baddeleyite-type HfO$_{2}$, Sr–Y complex ($\mathrm{Sr_{Hf}}$–$\mathrm{Y_{Hf}}$) by HSE06 hybrid DFT → binding energy of the complex (> 0 is attractive) for Fermi energy at mid-gap -0.35 eV, binding energy of the complex (> 0 is attractive) for Fermi energy at the conduction band edge -0.35 eV
BaAl4O7 [Pmn21], interstitial O by r2SCAN with HSE06 band edges (remark: further charges may be stable) → (+1/0) charge transition level above the VBM 0.97 eV, (+1/0) charge transition level below the CBM 5.09 eV, (0/-1) charge transition level above the VBM 2.52 eV, (0/-1) charge transition level below the CBM 3.54 eV, (-1/-2) charge transition level above the VBM 2.71 eV, (-1/-2) charge transition level below the CBM 3.35 eV
lammerite (Cu3(AsO4)2) [P21/c], neutral Cu vacancy, site 2a at 0 0 0, Cu-rich by r2SCAN meta-GGA → energy of formation 3.70 eV
(0 0 1)-oriented Cs$_{2}$CoO$_{3}$ surface [Cmce, orthorhombic], terminated by CsO over CsO and Co, from the bulk band edges by HSE06 hybrid DFT → ionization potential (IP) 4.97 eV
HoFe4Al8 [I4/mmm], (110) surface, ending in HoFe2 over 2 Al by r2SCAN meta-GGA → work function φ 3.56 eV
Ag2Te2O7 [Imma], (110) surface, ending in half a plane of O over O and 2 O by r2SCAN meta-GGA → work function φ 6.51 eV
(0 0 1)-oriented MgTeO$_{4}$ surface [P2/c, monoclinic], terminated by O over O and MgTe, from the bulk band edges by r2SCAN meta-GGA → electron affinity (EA) 5.52 eV
(0 0 1)-oriented AgMg$_{2}$AlSe$_{4}$ surface [I$\bar{4}$2m, tetragonal], terminated by half a plane of Mg over 2 Se by r2SCAN+rVV10 → shift of the outer Mg atoms toward the vacuum, relative to the slab midplane -2.13 angstrom
Cu$_{2}$GeSe$_{3}$ [Cc, monoclinic], Cu vacancy defect ($\mathrm{Vac_{Cu}}$), site 4a at 0.01 0.25 0.5, in the growth that favours it most by r2SCAN with HSE06 band edges (remark: further charges may be stable) → formation energy E$_{f}$ of the defect with charge -1 for a Fermi level at the top of the valence band 0.53 eV
(11$\bar{2}$2)-oriented Fe$_{2}$(SeO$_{3}$)$_{3}$ surface [P6$_{3}$/m, hexagonal], terminated by O (out of SeO) over 2 O (out of 3 O), SeO, 2 Fe (out of Fe$_{2}$SeO), SeO (out of Fe$_{2}$SeO), O (out of 3 O), Se (out of SeO) and O, from the bulk band edges by HSE06 hybrid DFT → electron affinity (EA) 3.94 eV
marcasite-type FeP2 [Pnnm], P vacancy, in the growth that favours it most by r2SCAN with HSE06 band edges → formation energy E$_{f}$ of the defect with charge +3 for a Fermi level at the top of the valence band 1.26 eV, formation energy E$_{f}$ of the defect with charge +2 for a Fermi level at the top of the valence band 1.56 eV, formation energy E$_{f}$ of the defect with charge +1 for a Fermi level at the top of the valence band 2.21 eV, formation energy E$_{f}$ of the defect with charge 0 for a Fermi level at the top of the valence band 3.09 eV, formation energy E$_{f}$ of the defect with charge -1 for a Fermi level at the top of the valence band 4.11 eV
(11$\bar{2}$0)-oriented In$_{6}$WO$_{12}$ surface [R$\bar{3}$, rhombohedral], terminated by In over O, O, In and O, from the bulk band edges by HSE06 hybrid DFT → electron affinity (EA) 3.10 eV